Simulation summary

formula, system, functional, remark, result
clean W(100), "one impact of a neutral 15 eV He atom, incident along the normal, on a line that passes 1.45 Å from W at the top and 1.35 Å from W 1.5 Å below the top, slab at 0 K", r2SCAN molecular dynamics, "one trajectory, not a mean", "kinetic energy of the atoms that stay (at the run's end, after 259 fs) 3.48 eV; gain in potential energy (at the run's end, after 259 fs) 9.67 eV; energy carried off by the damping that stands for the surrounding solid (at the run's end, after 259 fs) 2.00 eV"
clean Pt(111), "one impact of a neutral 4 eV Xe atom, incident angle 45° (0° = normal), undeflected path 1.84 Å from one Pt and 1.91 Å from a second, both in the topmost layer, sample at 0 K", r2SCAN molecular dynamics, "one trajectory, not a mean", "kinetic energy of the atoms that stay (at the run's end, after 527 fs) 0.53 eV; gain in potential energy (at the run's end, after 527 fs) 0.51 eV; energy carried off by the damping that stands for the surrounding solid (at the run's end, after 527 fs) 0.46 eV"
"p(2×2)-reconstructed Si(100) (initially bare, buckled dimers) after an uptake of 10.2 Cl atoms nm⁻²", "one impact of a neutral 25 eV Ar atom, incident along the normal, on a line that passes 1.95 Å from Cl 1.1 Å below the top and 1.75 Å from Si 4.3 Å below the top, slab at 0 K", r2SCAN molecular dynamics, "one trajectory, not a mean", "kinetic energy of the atoms that stay (at the run's end, after 524 fs) 6.75 eV; gain in potential energy (at the run's end, after 524 fs) 9.12 eV; energy carried off by the damping that stands for the surrounding solid (at the run's end, after 524 fs) 6.69 eV"
amorphous SiO2 (1.4 free OH nm⁻²), "one impact of a neutral 25 eV Ar atom, incident along the normal, on a line that passes 0.34 Å from O 0.6 Å below the top and 1.46 Å from Si 1.2 Å below the top, slab at 0 K", r2SCAN molecular dynamics, "the total energy wasn't well conserved; one trajectory, not a mean; a learned potential made the glass", "kinetic energy of the atoms that stay (at the run's end, after 390 fs) 5.95 eV; gain in potential energy (at the run's end, after 390 fs) 7.28 eV; energy carried off by the damping that stands for the surrounding solid (at the run's end, after 390 fs) 11.91 eV"
graphite(0001), "one impact of a neutral 42 eV Ar atom, incident along the normal, on a line that passes 0.70 Å from C at the top and 0.72 Å from C at the top, slab at 0 K", r2SCAN molecular dynamics, "one trajectory, not a mean", "kinetic energy of the atoms that stay (at the run's end, after 265 fs) 14.98 eV; gain in potential energy (at the run's end, after 265 fs) 10.09 eV; energy carried off by the damping that stands for the surrounding solid (at the run's end, after 265 fs) 10.22 eV"
fluorinated monoclinic HfO2(-111) surface with 18.3 F atoms per nm², "one impact of a neutral 35 eV Ar atom, incident along the normal, aimed at a point 0.1 Å from the highest Hf atom, on a line that passes 0.54 Å from F 1.8 Å above the top and 0.10 Å from Hf at the top, slab at 0 K", r2SCAN molecular dynamics, "one trajectory, not a mean", "kinetic energy of the atoms that stay (at the run's end, after 319 fs) 9.18 eV; gain in potential energy (at the run's end, after 319 fs) 11.25 eV; energy carried off by the damping that stands for the surrounding solid (at the run's end, after 319 fs) 9.99 eV"